HSE06 (partly with r2SCAN force constants) + T-matrix and Boltzmann transport run on diamond cubic Si (space group Fd-3m), Cu interstitial, neutral charge state, 1 unpaired electron, defect concentration 1 × 10²⁰ cm⁻³ (remark: the same calculation in r2SCAN missed its lab check; leaves out scattering by the defect's spin or reorientation) finished: lattice thermal conductivity (LTC) at T = 200 K = 119 W/(m K), lattice thermal conductivity (LTC) at T = 400 K = 66.8 W/(m K), lattice thermal conductivity (LTC) at T = 600 K = 47.3 W/(m K)
transition-state theory on PBEsol run on lone Na adatom on the dehydroxylated, siloxane-reconstructed α-quartz SiO2(0001) surface (remark: the same calculation in r2SCAN+rVV10 missed its lab check on barriers; the search for paths was incomplete; a saddle lies slightly off the traced path; the prefactor is assumed, and may be tenfold off; only a scale, as the barrier is under 3 kT) finished: surface-diffusion hop rate per path, second-lowest-barrier direction, 400 °C = 9.9e+11 s⁻¹
HSE06 + one-dimensional multiphonon theory run on HfZrO4 (space group Pc), vacancy of O next to a vacancy of O, on the O site with 2 Hf + 2 Zr neighbours at a mean 2.19 Å and the O site with 2 Hf + 2 Zr neighbours at a mean 2.19 Å, net spin 0 μB at charge 0 and 1 μB at charge -1, in a metastable form at charge 0 (remark: one charge is never the lowest (negative U); such values missed their lab check badly, and real capture can be far faster) finished: direct multiphonon electron capture cross-section at 300 K, charge state 0 = 6e-15 cm², direct multiphonon electron capture cross-section at 150 K, charge state 0 = 9.4e-15 cm², direct multiphonon electron capture cross-section at 450 K, charge state 0 = 4.4e-15 cm², nonradiative electron capture coefficient at 300 K, direct multiphonon emission, for a center initially in charge state 0 = 5.2e-08 cm³/s, local Arrhenius activation energy of the electron-capture cross-section σn at about 300 K, trap charge 0 before capture = -0.02 eV
HSE06 ΔSCF on r2SCAN geometries run on wurtzite GaN, In–F defect pair (In_Ga–F_i), charge -1, atom: F with 5 Ga at 2.00 to 2.59 Å, 6 N at 2.32 to 2.46 Å and 1 In at 2.48 Å, part of the defect (remark: such values missed their lab check, which had only other elements) finished: ΔEB(F 1s) relative to F_N (q = +2) = -3.60 eV
r2SCAN meta-GGA run on Mo3Si (space group Pm-3n), dissolved Na, rich limits set by the pure elements or spontaneous vacancies, ignoring other compounds (remark: this method missed its lab check) finished: equilibrium Ea for Mo-vacancy-assisted diffusion from the ground-state site, Mo-rich = 4.76 eV, activation energy for Mo-vacancy-mediated diffusion at equilibrium under Si-rich conditions, referenced to the most stable site = 4.32 eV
LAK on r2SCAN geometries run on amorphous Ga-Zn oxide (Ga:Zn = 1:5), O atom (bonded to 2 Ga and 1 Zn; 3.31 Å from the defect) at an O vacancy (charge 0; the missing O was bonded to 1 Ga and 3 Zn; nearest metals Ga at 1.6 Å, Zn at 1.7 Å, Zn at 2.6 Å, Zn at 2.8 Å and Ga at 3.2 Å) (remark: such values missed their lab check; a learned potential made the glass; the sign means little, as η is near 1) finished: NQCC C_Q for ¹⁷O = -4.72 MHz
ωB97X-D3(BJ) run on gas-phase protolysis MoCp2Cl2 + N2H4 → Mo(NH2NH)CpCl2 + CpH finished: length of the new molybdenum–nitrogen bond in the first reaction product = 2.04 angstrom, BO_Mayer(Mo–N) of the new bond in product 1 = 1.53, Hirshfeld partial charge on the Mo atom of the first product = 0.54 e, r_H–C (new bond in product 2) = 1.11 angstrom, BO_Mayer(H–C) of the new bond in product 2 = 0.92
r2SCAN meta-GGA run on a-InGaZnO (In:Ga:Zn = 3:1:2), In atom (bonded to 5 O; to 6 O without the defect; 2.59 Å from the defect) at an O vacancy (charge +2; the missing O was bonded to 2 In, 1 Ga and 1 Zn; nearest metals In at 1.9 Å, Ga at 2.0 Å, In at 2.6 Å, In at 2.9 Å and Zn at 3.2 Å) (remark: such values missed their lab check, which had only other elements; a learned potential made the glass; includes a lasting rearrangement of the glass) finished: ¹¹⁵In nuclear quadrupole coupling constant (C_Q) = -270 MHz, EFG asymmetry parameter η = 0.28